First-principles data

SrCu2Ge2 (space group I4/mmm), (102) surface; r2SCAN meta-GGA; surface formation energy: 0.94 J m-2